Computed values

a learned potential, on slabs that it relaxed and DFT didn't predicts that cubic Mo₅O₁₂ [Ia-3d] has a mean surface energy of the equilibrium shape, from slabs that a learned potential relaxed and DFT didn't of 0.82 J/m², a share of the equilibrium shape on its main form of face, from slabs that a learned potential relaxed and DFT didn't of 65 %, a flatness of the equilibrium shape, from slabs that a learned potential relaxed and DFT didn't of 1, an elongation of the equilibrium shape, from slabs that a learned potential relaxed and DFT didn't of 1 and a sphericity of the equilibrium shape, from slabs that a learned potential relaxed and DFT didn't of 0.98. a learned potential, on slabs that it relaxed and DFT didn't gives NaPd3AsP5 [C2/c] a mean surface energy of the equilibrium shape, from slabs that a learned potential relaxed and DFT didn't of 1.01 J/m², a share of the equilibrium shape on its main form of face, from slabs that a learned potential relaxed and DFT didn't of 50 %, a flatness of the equilibrium shape, from slabs that a learned potential relaxed and DFT didn't of 2.17, an elongation of the equilibrium shape, from slabs that a learned potential relaxed and DFT didn't of 1.03 and a sphericity of the equilibrium shape, from slabs that a learned potential relaxed and DFT didn't of 0.82. a learned potential, on slabs that it relaxed and DFT didn't gives Pd33Se4 [Amm2] a mean surface energy of the equilibrium shape, from slabs that a learned potential relaxed and DFT didn't of 0.95 J/m², a share of the equilibrium shape on its main form of face, from slabs that a learned potential relaxed and DFT didn't of 61 %, a flatness of the equilibrium shape, from slabs that a learned potential relaxed and DFT didn't of 3.38, an elongation of the equilibrium shape, from slabs that a learned potential relaxed and DFT didn't of 1 and a sphericity of the equilibrium shape, from slabs that a learned potential relaxed and DFT didn't of 0.73. a learned potential, on slabs that it relaxed and DFT didn't predicts that trigonal GaTi₃₆O₁₈ [P3m1] has a mean surface energy of the equilibrium shape, from slabs that a learned potential relaxed and DFT didn't of 1.24 J/m², a share of the equilibrium shape on its main form of face, from slabs that a learned potential relaxed and DFT didn't of 58 %, a flatness of the equilibrium shape, from slabs that a learned potential relaxed and DFT didn't of 3.08, an elongation of the equilibrium shape, from slabs that a learned potential relaxed and DFT didn't of 1 and a sphericity of the equilibrium shape, from slabs that a learned potential relaxed and DFT didn't of 0.70. a learned potential, on slabs that it relaxed and DFT didn't predicts that cubic Gd₃Ga₅O₁₂ (GGG) [Ia-3d] has a mean surface energy of the equilibrium shape, from slabs that a learned potential relaxed and DFT didn't of 1.85 J/m², a share of the equilibrium shape on its main form of face, from slabs that a learned potential relaxed and DFT didn't of 72 %, a flatness of the equilibrium shape, from slabs that a learned potential relaxed and DFT didn't of 1, an elongation of the equilibrium shape, from slabs that a learned potential relaxed and DFT didn't of 1 and a sphericity of the equilibrium shape, from slabs that a learned potential relaxed and DFT didn't of 0.96. a learned potential, on slabs that it relaxed and DFT didn't gives NaYAg2 [P4/nmm] a mean surface energy of the equilibrium shape, from slabs that a learned potential relaxed and DFT didn't of 0.46 J/m², a share of the equilibrium shape on its main form of face, from slabs that a learned potential relaxed and DFT didn't of 66 %, a flatness of the equilibrium shape, from slabs that a learned potential relaxed and DFT didn't of 3.91, an elongation of the equilibrium shape, from slabs that a learned potential relaxed and DFT didn't of 1 and a sphericity of the equilibrium shape, from slabs that a learned potential relaxed and DFT didn't of 0.68. a learned potential, on slabs that it relaxed and DFT didn't gives cubic double perovskite barium yttrium niobate a mean surface energy of the equilibrium shape, from slabs that a learned potential relaxed and DFT didn't of 1.34 J/m², a share of the equilibrium shape on its main form of face, from slabs that a learned potential relaxed and DFT didn't of 60 %, a flatness of the equilibrium shape, from slabs that a learned potential relaxed and DFT didn't of 1, an elongation of the equilibrium shape, from slabs that a learned potential relaxed and DFT didn't of 1 and a sphericity of the equilibrium shape, from slabs that a learned potential relaxed and DFT didn't of 0.93. a learned potential, on slabs that it relaxed and DFT didn't gives tetragonal Cs₂KNbF₆ [I4/mmm] a mean surface energy of the equilibrium shape, from slabs that a learned potential relaxed and DFT didn't of 0.39 J/m², a share of the equilibrium shape on its main form of face, from slabs that a learned potential relaxed and DFT didn't of 37 %, a flatness of the equilibrium shape, from slabs that a learned potential relaxed and DFT didn't of 1, an elongation of the equilibrium shape, from slabs that a learned potential relaxed and DFT didn't of 1.06 and a sphericity of the equilibrium shape, from slabs that a learned potential relaxed and DFT didn't of 0.95. a learned potential, on slabs that it relaxed and DFT didn't predicts that hexagonal Si₄O₇Te [P-62c] has a mean surface energy of the equilibrium shape, from slabs that a learned potential relaxed and DFT didn't of 0.92 J/m², a share of the equilibrium shape on its main form of face, from slabs that a learned potential relaxed and DFT didn't of 75 %, a flatness of the equilibrium shape, from slabs that a learned potential relaxed and DFT didn't of 1, an elongation of the equilibrium shape, from slabs that a learned potential relaxed and DFT didn't of 2.18 and a sphericity of the equilibrium shape, from slabs that a learned potential relaxed and DFT didn't of 0.85. a learned potential, on slabs that it relaxed and DFT didn't gives Y₃Sc₂Ga₃O₁₂ garnet a mean surface energy of the equilibrium shape, from slabs that a learned potential relaxed and DFT didn't of 1.90 J/m², a share of the equilibrium shape on its main form of face, from slabs that a learned potential relaxed and DFT didn't of 69 %, a flatness of the equilibrium shape, from slabs that a learned potential relaxed and DFT didn't of 1, an elongation of the equilibrium shape, from slabs that a learned potential relaxed and DFT didn't of 1 and a sphericity of the equilibrium shape, from slabs that a learned potential relaxed and DFT didn't of 0.97. a learned potential, on slabs that it relaxed and DFT didn't predicts that trigonal Ge₅Te₂ [P-3m1] has a mean surface energy of the equilibrium shape, from slabs that a learned potential relaxed and DFT didn't of 0.42 J/m², a share of the equilibrium shape on its main form of face, from slabs that a learned potential relaxed and DFT didn't of 50 %, a flatness of the equilibrium shape, from slabs that a learned potential relaxed and DFT didn't of 2.23, an elongation of the equilibrium shape, from slabs that a learned potential relaxed and DFT didn't of 1 and a sphericity of the equilibrium shape, from slabs that a learned potential relaxed and DFT didn't of 0.82. a learned potential, on slabs that it relaxed and DFT didn't gives orthorhombic Cs₂InAsTe [Pbcm] a mean surface energy of the equilibrium shape, from slabs that a learned potential relaxed and DFT didn't of 0.27 J/m², a share of the equilibrium shape on its main form of face, from slabs that a learned potential relaxed and DFT didn't of 31 %, a flatness of the equilibrium shape, from slabs that a learned potential relaxed and DFT didn't of 1.18, an elongation of the equilibrium shape, from slabs that a learned potential relaxed and DFT didn't of 1.99 and a sphericity of the equilibrium shape, from slabs that a learned potential relaxed and DFT didn't of 0.86.